Computed values

Formula, Space group, System, Functional, Remark, Result
inward diffusion of O at the Ni/Si-terminated NiSi(111) surface, -, "axes b < a < c, the most weakly bound atom of an adsorbed layer of 5.2 O atoms/nm² (4 per cell), with the others left on the surface, from its most stable site up to 2.15 Å deep to that 2.15 to 4.3 Å deep", rev-vdW-DF2 + harmonic transition-state theory, "not checked against measurements; the layer reconstructs the surface, and other reconstructions may be lower; a lower route may have been missed", decimal logarithm of the rate constant k in reciprocal seconds at 200 °C -6.0; decimal logarithm of the rate constant k in reciprocal seconds at 300 °C -2.6; decimal logarithm of the rate constant k in reciprocal seconds at 400 °C -0.2
a-Al₂O₃ functionalized with OH at 7.2 groups/nm², -, "Ga atom (bonded to 3 C, and to O of the surface) of intact adsorbed GaEt3, coverage = 0.90/nm2", PBEsol ΔSCF on r2SCAN+rVV10 geometries, "its lab check passed, but had no case like this; one small patch, and a learned potential made the glass; the surface is metastable, as it has a lower form; its calibration, in a metal, may not carry over", "Ga 2p3/2 BE (vs. E_vac of the adsorbate-free surface, one-point calibration to experiment) 1120.86 eV"
reaction C2* → 2 C* on Ru(0001) precovered with 11.8 F per nm², -, 1.02 nm² of surface per periodic cell, optB88-vdW//rev-vdW-DF2, "not checked against measurements; the layer rearranges into a higher form than its reference, and a lower one may exist", "reaction energy relative to isolated adsorbed species, without coadsorbate interactions 0.03 eV"
the gas-phase reaction Y(OtBu)3 → Y(OtBu)2 + OtBu, -, -, a collision-limit estimate on PBE0-D3(BJ), not checked against measurements, upper limit of log10 k∞ (k∞ in s⁻¹) at 200 °C -30.1; upper limit of log10 k∞ (k∞ in s⁻¹) at 300 °C -21.5; upper limit of log10 k∞ (k∞ in s⁻¹) at 400 °C -15.5
bilayer of α-In2Se3 (fourfold side down) on α-In2Se3 (fourfold side up) sliding from AcBbA BaAcB to AcBbA CbBaC stacking, -, "atomic planes listed from the bottom, A/B/C for anions and a/b/c for cations", optB86b-vdW, not checked against measurements; sensitive to the choice of valence shells; a change to the β form may be easier than sliding, sliding barrier (out of AcBbA CbBaC stacking) 26.43 meV per unit cell; sliding barrier per area (out of AcBbA CbBaC stacking) 1.863 meV/Å²; sliding barrier (out of AcBbA BaAcB stacking) 16.56 meV per unit cell
amorphous In-Ga-Zn oxide (In:Ga:Zn = 1:1:4), -, "H atom (neighbours Zn at 1.64 Å (which has 3 O), Zn at 1.78 Å (4 O); nearest O at 2.73 and 2.73 Å) at an O vacancy holding one H (charge 0; as H on metal; the missing O was bonded to 1 Ga and 2 Zn; nearest metals Ga at 1.8 Å, Zn at 1.9 Å, Zn at 2.1 Å, Zn at 3.2 Å and Zn at 3.2 Å)", LAK on r2SCAN geometries, a learned potential made the glass; this form is never the stable one in HSE06, spin-up minus spin-down s-electron count in the atomic PAW sphere 0.020 electrons
gaseous isopropoxodimethylgallium (GaMe2(OiPr)), -, "O atom (bonded to C and Ga), free molecule", r2SCAN+rVV10, -, O–C bond length 1.42 Å; O–Ga bond length 1.79 Å
carbon occupying one sulfur site in a single layer of 2H-WS₂ in vacuum with both in-plane lattice constants expanded by 2%, -, -, rev-vdW-DF2, not checked against measurements, formation energy when neutral (from graphite and α-S) 3.64 eV
breaking of the Si-C bond by H2O attack on Si(OH)F₂-CH₃ (a molecular model of low-k organosilicate) in aqueous media, -, "extra explicit H2O: 3, medium: pure water, mechanism: associative", B3LYP-D4/C-PCM, this method missed its lab check, Gibbs energy change at 25 °C on going from the structure at the foot of the ωB97M-V barrier to the one at its top 173.2 kJ/mol
amorphous GaZnO_x (Ga/Zn = 2/1), -, "O atom (neighbours Ga at 1.85 Å (which has 4 O), Ga at 1.86 Å (4 O), Ga at 1.93 Å (3 O); 3.13 Å from the defect) at an O vacancy (charge 0; the missing O was bonded to 3 Ga; nearest metals Ga at 1.4 Å, Ga at 1.6 Å, Ga at 2.3 Å, Ga at 3.4 Å and Zn at 3.4 Å)", r²SCAN, such values missed their lab check; a learned potential made the glass, ¹⁷O C_Q 6.00 MHz; asymmetry parameter of the nuclear quadrupole interaction 0.19
"methylated amorphous SiO2 (a model of SiOCH), with 2.8 Si-CH3 and 1.4 OH per nm²", -, "reaction [C4H7O2]* + Ru(tmm)(CO)3 → [C4H7O2]Ru(tmm)(CO)2* + CO (Ru(tmm)(CO)3 = tricarbonyl(trimethylenemethane)ruthenium) at a full inhibitor layer of butanoic acid (bound by nPrCOOH + OH* → C4H7O2* + H2O; 0.7 per nm²), 1.45 nm² cell, gas at 10 Pa", transition-state theory on optB88-vdW//r2SCAN+rVV10, not checked against measurements; an unconfirmed saddle; one patch of a glass that a learned potential made; the slab may have a lower form; with estimated vibrations, "log10 of the site-normalized net reaction rate in s⁻¹ at 150 °C, with competing channels neglected -15.2; log10 of the site-normalized net reaction rate in s⁻¹ at 250 °C, with competing channels neglected -12.4; log10 of the site-normalized net reaction rate in s⁻¹ at 350 °C, with competing channels neglected -10.5"
an isolated pair of neutral Mg and Pt atoms, -, "lowest electronic state found, classical scattering by the repulsive part of the potential, by centre-of-mass energy", scalar-relativistic PBE0, not checked against measurements, diffusion cross section at 100 eV 3.82 Å²; diffusion cross section at 300 eV 2.33 Å²; diffusion cross section at 1000 eV 1.21 Å²; diffusion cross section at 3000 eV 0.608 Å²
bare monoclinic HfO₂(1̄11) substrate, -, "ordered monolayer of the carboxylic acid C19H38O2 (R-COOH → RCOO* + H*, R = octadecyl, H* on a surface anion), 1-molecule cell, 2.29 molecules/nm²", rev-vdW-DF2, this kind of calculation missed its lab check; such tilts were far too large, chain tilt angle from the surface normal 67 deg
ZnO, -, "lithium interstitial defect, charge state +1, free-carrier scattering neglected, defect concentration 1 × 10²⁰ cm⁻³, directionally averaged", HSE06 (partly with r2SCAN force constants) + T-matrix and Boltzmann transport, the same calculation in r2SCAN missed its lab check on dopants that give free carriers; the defect's scattering is probably a little low, "κ_L (300 K, massless defect, IFC perturbation only) 43.0 W/m·K"
TiO₂ (rutile), -, "(110) film strained 50% of the way to the lattice of MoO2, space group Imma, the ideal rutile cell's axes a ≤ b", PBEsol, the same calculation in r2SCAN+rVV10 missed its lab check; r2SCAN+rVV10 missed a lab check of how strain shifts anatase's soft mode; undoped rutile TiO2 comes out much too soft, soft-mode frequency along the a axis 119 cm^-1; frequency of the b-polarised soft phonon 119 cm^-1; c-axis soft-mode frequency 109 cm^-1; a-axis soft-mode contribution normalized to the a-axis ionic dielectric constant 0.15; fraction of the b-axis ionic permittivity due to the soft mode 0.15; proportion of the ionic dielectric response along c arising from the soft phonon 0.23
4H-SiC, P63mc, "interstitial N next to interstitial O, 4H polytype, charge +1, Cs symmetry, local vibrational mode: the 3rd highest of 5 found about its light atoms, shared by the defect's N and O", r²SCAN, -, angle of the mode eigenvector to the crystallographic c axis at the defect's oxygen atom 9 deg
vitreous Si₃N₄, -, "one N2 molecule, most stable site in a single supercell, center 2.61 Å from the nearest unperturbed host atom, shortest guest–host distance d(N–Si) = 2.21 Å", rev-vdW-DF2 on r2SCAN+rVV10 geometries, "not checked against measurements; a learned potential made the glass; for the intact gas, which may also react with the glass", incorporation energy relative to the isolated gas species (negative if bound) 0.61 eV
amorphous indium gallium zinc oxide with an atomic ratio of In:Ga:Zn = 1:3:2, -, "O atom (bonded to 2 Ga and 1 Zn; 2.95 Å from the defect) at an O vacancy holding one H (charge -1; as H on metal; the missing O was bonded to 1 In, 1 Ga and 1 Zn; nearest metals Zn at 1.8 Å, In at 2.3 Å, Ga at 2.8 Å, Zn at 3.2 Å and Ga at 3.5 Å)", r²SCAN, "such values missed their lab check; a learned potential made the glass; metals trap two of the electrons, and in HSE06 such forms are almost never as stable as charge +1; includes a lasting rearrangement of the glass; the sign means little, as η is near 1", ¹⁷O C_Q 5.33 MHz; asymmetry parameter of the nuclear quadrupole interaction 0.96
gas-phase dissociative electron attachment e⁻ + MoCl4(OtBu) → MoCl4 + OtBu⁻, -, -, B2GP-PLYP-D3(BJ)//ωB97X-D3(BJ), not checked against measurements, 0 K thermochemical threshold energy 1.00 eV
gaseous PtOF, -, name: fluorooxoplatinum, ωB97M-V//ωB97X-D3(BJ), a ground state's spin is unsure; spin-contaminated, cation energy change on optimisation from the neutral molecule's geometry -0.29 eV
TiSi₂, Fddd, "ruthenium atom occupying a titanium lattice site, a shortest, b intermediate, c longest", PBEsol, not checked against measurements, "formation energy above that of the most favorable Ru site, at the Ti-rich extreme where the formation energy of a native defect falls to zero 0.00 eV; formation energy above that of the most favorable Ru site, at the Si-rich extreme where the formation energy of a native defect falls to zero 0.00 eV; formation energy relative to the most stable Ru site, at the midpoint of the chemical potential range 0.00 eV"
"dissociative attachment of a free electron to TaF₄Cl (gas phase, products TaF₃Cl⁻ and F)", -, -, CCSD(T)//ωB97X-D3(BJ), not checked against measurements, 0 K thermochemical threshold energy 3.82 eV
gaseous Ir(CO)(PMe3), -, name: carbonyl(trimethylphosphine)iridium, ωB97X-D3(BJ), -, zero-point energy correction 3.359 eV
Ga₂O₃, C2/m, "β-Ga2O3 structure, b < c < a, β = 104°, uniaxial tensile stress along [101]", r²SCAN, -, transverse strain ε_[010] under an applied tensile strain of 10.9% -2.7 %; transverse strain ε_[010] under an applied tensile strain of 11.7% -2.8 %; transverse strain ε_[010] under an applied tensile strain of 12.5% -3.0 %